Simulation summary

clean Cu(111) surface, reaction [C4H10O3P]* + MoCl5 → Cl* + [C4H10O3P]MoCl4* at a full inhibitor layer of butylphosphonic acid (bound by BuPO3H2 → PC4H10O3* + ½ H2; 5.4 per nm²), less one molecule per cell,, in-plane cell area 1.48 nm², pressure of the gas 10 Pa | transition-state theory on rev-vdW-DF2//r²SCAN+rVV10 (remark: not checked against measurements; each molecule is taken to wait as the bound ion; from a constrained structure, not a true saddle; the adsorbed precursor is ionized, so this holds only at about one per cell; the product can fall back, so it assumes a further step that takes 1 s; the reference layer relaxed to a lower form; the top may be a constrained point on the way into the layer; with estimated vibrations) | lg(r_net / s⁻¹) per site, competing pathways excluded, T = 250 °C -14.9 | lg(r_net / s⁻¹) per site, competing pathways excluded, T = 400 °C -14.6 | lg(r_net / s⁻¹) per site, competing pathways excluded, T = 550 °C -14.4
potassium adatom on free-standing monolayer hexagonal BN | rev-vdW-DF2 (remark: such values missed their lab check) | (+/0) defect level above the top of the valence band 2.37 eV | charge-state transition energy E(+1/0) on the absolute vacuum scale -3.60 eV
perovskite SrSnO3, (110) film at +2% biaxial strain, space group Pnma, pseudocubic axes a ≤ b | PBEsol on r²SCAN+rVV10 geometries (remark: this method missed its lab check) | clamped-ion permittivity ε∞,a 4.55 | optical dielectric constant along the b axis 4.55 | ε∞ along c 4.57
clean Ir(111) surface, C atom (in C14H17Ru; bonded to 3 H and C; 3.3 Å above the adsorbate-free surface's top heavy atom) of reacted Ru(EtCp)2 (split into C14H17Ru (on Ir) and H (on Ir)), surface coverage 0.98 nm⁻² | RPBE ΔSCF on r²SCAN+rVV10 geometries (remark: its lab check passed, but had no case like this; other products may be lower) | BE(C 1s) relative to the Fermi edge with single-line experimental calibration 284.33 eV
the reaction Ru(CH3NC(CH3)NCH2)(Me-amd)* → Ru(Me-amd)* + CH3NC(CH3)NCH2* on Ru/Si-terminated CsCl-type RuSi(110), Me-amd: N,N'-dimethylacetamidinate | harmonic transition-state theory on optB88-vdW//rev-vdW-DF2 (remark: the same calculation in rev-vdW-DF2 missed its lab check on barriers; no saddle, and the path may rise further) | base-10 logarithm of the forward reaction rate constant in s⁻¹ at 200 °C 3.6 | base-10 logarithm of the forward reaction rate constant in s⁻¹ at 300 °C 5.1 | base-10 logarithm of the forward reaction rate constant in s⁻¹ at 400 °C 6.2 | log10 of the backward rate constant in site⁻¹ s⁻¹ at 300 °C and unit coverages 6.6
borophosphosilicate glass with three B and two P to 14 Si (modelled as Si28B6P4O75), one CO2 molecule, at one cell's lowest site, centred 2.8 Å from the nearest atom of the undisturbed glass, closest contact C to O 2.82 Å | rev-vdW-DF2 on r²SCAN+rVV10 geometries (remark: not checked against measurements; the glass is a bond-switching model) | solution energy (relative to the free gas, negative if bound) -0.38 eV
protonation of adsorbed acac by NH3* to form Hacac* and NH2* on Ru(0001), Hacac: acetylacetone (enol), acac: acetylacetonate | r²SCAN+rVV10//rev-vdW-DF2 (remark: the same calculation in rev-vdW-DF2 missed its lab check; a lower minimum lies just before the saddle) | activation energy relative to the separately adsorbed reactants 1.08 eV
amorphous WO3 slab with a surface OH density of 4.1 per nm², modeling the native oxide on tungsten, inhibitor layer of bis(dimethylamino)dimethylsilane (bound by SiMe2(NMe2)2 + 2 H* → SiC4H13N* + C2H7N), lateral cell area 1.46 nm², 0.7 molecules per square nanometre | r²SCAN+rVV10 (remark: one patch of a glass that a learned potential made; the first product reacted further) | highest occupied Kohn-Sham eigenvalue of the slab, measured from the vacuum level -6.81 eV | vacuum-referenced conduction band minimum (CBM) of the slab -4.10 eV
CH4(ads) on NiSi(111) with Ni/Si termination | r²SCAN+rVV10//rev-vdW-DF2 (remark: the same calculation in rev-vdW-DF2 missed its lab check) | binding energy to the surface (negative if bound) -0.16 eV
atomic H on the Al/Sc-terminated Al3Sc(111) surface, 1.1 H atoms/nm², most stable site | BEEF-vdW on rescaled rev-vdW-DF2 geometries (remark: the same calculation in rev-vdW-DF2 missed its lab check on pure metals) | adsorption energy per H atom with respect to H2 gas (negative when exothermic) -0.34 eV
CH3NHCH2(ads) on Ni(111) | RPBE//rev-vdW-DF2 (remark: the same calculation in rev-vdW-DF2 missed its lab check) | formation energy w.r.t. CH4(g) + NH3(g) + H2(g) 2.61 eV
bare Ag(100) following chlorine adsorption, 0.8 × 10¹⁴ cm⁻² Cl added, cell area 1.33 nm² | r²SCAN+rVV10 | broken backbonds per supercell 0.0
the aqueous half-reaction [AuCl(OH)(H2O)2]⁺ + 2 e⁻ ⇌ [AuCl(OH)]⁻ + 2 H2O | DLPNO-CCSD(T)/CBS//B3LYP-D4 plus ωB97M-V/SMD solvation with no outer waters and a literature proton hydration energy (remark: the same calculation in ωB97M-V/SMD missed its lab check; the method's mean absolute error on like measurements is 0.29 V) | standard reduction potential on the SHE scale 1.41 V
the reaction SiCl2I* → SiClI* + Cl* on Si-terminated TaSi2(10-12) | rev-vdW-DF2 | stretched Si-Cl bond length in the TS geometry (bond breaking) 2.65 angstrom | imaginary frequency of the transition state (magnitude, rigid slab) 32 cm-1 | total net Bader charge of the adsorbed species in the TS geometry -0.70 e | ZPE(TS) − ZPE(reactant state) -0.01 eV
monoclinic HfO2, defect pair of a C-on-O substitution and a C-on-O substitution (C(O)–C(O)), charge -1, spin 1/2, on the O site with 4 Hf at a mean 2.20 Å and the O site with 3 Hf at a mean 2.08 Å, about C1 symmetry, nucleus: Hf with 5 O at 2.03 to 2.21 Å and 2 C at 2.14 to 2.17 Å, 2.14 Å from the atom with the most spin | HSE06 | integrated spin magnetization in the atom's Voronoi volume 0.010 electrons | d contribution to the site's PAW-sphere spin magnetisation 0.007 electrons
aqueous cleavage of the Si-O bond of Si(OH)2-O in the ring Si(OH)2O(Si(OH)2O)2 (a cluster model of strained SiO2) by OH⁻, explicit solvation by 3 further H2O, 1 mol dm⁻³ etchant, associative mechanism as an alternative to the lowest route found | LC-ωPBE-D3(BJ)/SMD//B3LYP-D4 (remark: this method missed its lab check) | ΔG‡(25 °C, largest rise from reactants or any earlier minimum) 57.3 kJ/mol
amorphous multicomponent oxide with In, Ga and Zn cations in a mole ratio of 5:1:6, O atom (bonded to 2 In and 2 Zn; 3.14 Å from the defect) at an O vacancy (charge +2; the missing O was bonded to 2 In and 2 Zn; nearest metals Zn at 2.0 Å, Zn at 2.4 Å, In at 2.4 Å, In at 2.7 Å and Zn at 3.0 Å) | HSE06 on r²SCAN geometries (remark: such values missed their lab check; a learned potential made the glass) | nuclear quadrupole coupling constant C_Q of ¹⁷O -3.82 MHz
hafnon (HfO4Si), missing Si atom (v(Si)), global-minimum configuration found for each charge state | HSEsol (remark: a doubtful state; not checked against measurements) | ΔV_rel (q = -4, EF = EV) 6.0 Å^3 | relaxation volume ΔV_rel of the -4 charge state, Fermi energy at the conduction band edge -8.4 Å^3 | dE_f/dε_∥ ((001) biaxial strain, tension positive, charge state -4, EF = E_VBM) 4 meV/% | dE_f/dε for uniaxial stress ∥ [100] (ε > 0 in tension, q = -4, EF = E_VBM, min. over orientations) -4 meV/% | formation energy change per unit tensile strain under [100] uniaxial stress, highest value over orientations, q = -4, EF at the valence band maximum 8 meV/%
gas-phase dissociative ionization e⁻ + SnMe2(OH) → SnMe2⁺ + OH + 2 e⁻ | CCSD(T)//ωB97X-D3(BJ) (remark: not checked against measurements) | thermochemical threshold at 0 K 10.59 eV
2H-Se2W, Ti-on-W substitution (Ti(W)) | r²SCAN+rVV10 with HSE06 band edges (remark: such peaks were too low in GaN; this method missed its lab check on levels) | PL peak position for radiative hole capture by the -2 charge state 0.80 eV
the reaction Ti(CH3)* → Ti(CH2)* + H* on Si-terminated C54-TiSi2(111) | harmonic transition-state theory on RPBE//rev-vdW-DF2 (remark: the barrier may be too low, as DFT didn't follow the whole path) | base-10 logarithm of the forward reaction rate constant in s⁻¹ at 200 °C -2.0 | base-10 logarithm of the forward reaction rate constant in s⁻¹ at 300 °C 0.3 | base-10 logarithm of the forward reaction rate constant in s⁻¹ at 400 °C 1.9 | log10 of the backward rate constant in site⁻¹ s⁻¹ at 300 °C and unit coverages 6.4
amorphous SiO2 with 4.1 OH per nm², reaction [C2H3O2]* + MoOF4 → F* + [C2H3O2]MoOF3 at a full inhibitor layer of acetic acid (bound by AcOH + OH* → C2H3O2* + H2O; 3.4 per nm²), less one molecule per cell,, 1.45 nm² cell | r²SCAN+rVV10 (remark: not checked against measurements; from a constrained structure, not a true saddle; one patch of a glass that a learned potential made; the slab has a lower form) | ETS − E(separated reactants) -0.54 eV | ETS − EIS, with the adsorbed state as initial state (IS) 0.55 eV
a free-standing (111) film of 10 cation layers cut from polar orthorhombic (Pca21) ZrO2, polar axis c, with 1 × (F⁻ added on the positive face and O replaced by F on the negative face) per 46 Å² cell | r²SCAN+rVV10 (remark: not checked against measurements) | avg. F bond length (F CN = 2, positive polar face) 2.28 angstrom | mean Bader partial charge on fluorine atoms bridging 2 cations at the face toward which the polarization points -0.77 e | avg. O bond length (O CN = 2, positive polar face) 2.01 angstrom | mean Bader partial charge on oxygen atoms bridging 2 cations at the face toward which the polarization points -1.25 e | avg. O bond length (O CN = 3, positive polar face) 2.18 angstrom | mean Bader partial charge on oxygen atoms bridging 3 cations at the face toward which the polarization points -1.33 e
bare, unpassivated amorphous InGaZnO4, N atom (bonded to 3 Si, and to Zn of the surface) of intact adsorbed trisilylamine, surface coverage 0.86 nm⁻² | r²SCAN ΔSCF on r²SCAN+rVV10 geometries (remark: its lab check passed, but had no case like this; one small patch, and a learned potential made the glass; at best metastable, as a reacted form is lower) | EB(N 1s) (adsorbate-free surface E_vac = 0, calibrated to one experimental line) 403.57 eV
gaseous Mo(C2H4)(CO), name: carbonyl(ethylene)molybdenum | ωB97X-D3(BJ) (remark: a ground state's spin is unsure) | zero-point energy 1.609 eV
Ge(111), with one Cl on each top Ge atom, etch step (*Ge)3GeCl + H2O(g) → (*Ge)3Ge(OH) + HCl(g) (H2O replacing Cl), 1.25 nm² cell | r²SCAN+rVV10 | ZPE correction to the activation energy from the adsorbed state -0.05 eV | zero-point vibrational energy (ZPVE) contribution to the transition state energy relative to isolated reactants -0.03 eV | zero-point vibrational energy (ZPVE) correction to the pre-reaction adsorption energy 0.03 eV | ΔE_ZPE (separated reactants → separated products) -0.07 eV
β-Si3N4(0001) slab terminated by 6.0 NH2 and 6.0 NH per square nanometer of surface, O atom (in CH3O3S, which has no bond to the surface; bonded to S; accepting an H bond from N; one of 3 alike) of reacted MeSO3H (split into CH3O3S (with no bond to the surface) and H (on N)), surface coverage 0.67 nm⁻² | HSE06 ΔSCF on r²SCAN+rVV10 geometries (remark: not checked against measurements; other products may be lower) | shift in oxygen 1s binding energy from that of oxygen bonded to sulfur in methanesulfonic acid vapor -3.13 eV
reaction Mo(PhEt)2* → Mo(cyclo[C(CHCH3)CHCHCHCHCH])(PhEt)* + H* on Mo(110) precovered with 4.6 CN per nm², 1.75 nm² cell, PhEt: ethylbenzene | r²SCAN+rVV10//rev-vdW-DF2 (remark: the same calculation in rev-vdW-DF2 missed its lab check on clean surfaces' barriers; it binds differently on the clean surface; the clean surface's cell may differ in width) | ΔΔE_TS (covered − clean, each vs. gas phase) 0.64 eV
the gas-phase reaction HfCl4 + Si(OCH3)(OSiH3)3 → Hf(CH3O)Cl3 + SiCl(OSiH3)3, second reactant: a molecular model of a methoxy group; surface modeled: silica | PW6B95-D3(BJ)//ωB97X-D3(BJ) (remark: not checked against measurements; the saddle lies below the separated products; another of the model's groups binds in the highest saddle, which may lie too low) | enthalpy barrier at 298 K with respect to the free reactants on the singlet potential energy surface -12.1 kJ/mol
Co2Zn11 (space group I-43m) | rev-vdW-DF2 (remark: not checked against measurements) | enthalpy of formation -0.1 eV/atom
SiF2 adsorbed on Si0.5Ge0.5(100)-(2×1), with one H on each dimer atom, coverage 0.82 per nm², intact | rev-vdW-DF2//r²SCAN+rVV10 (remark: not checked against measurements; one random arrangement of the alloy; at best metastable, as a reacted form is lower in r2SCAN+rVV10) | ΔE_ads (negative means binding) -0.36 eV
a-In2O3, O atom (bonded to 4 In at 2.10 to 2.53 Å), quenched structure 1, no defects | HSE06 on r²SCAN geometries (remark: such values missed their lab check; a learned potential made the glass) | nuclear quadrupole coupling constant C_Q of ¹⁷O 5.08 MHz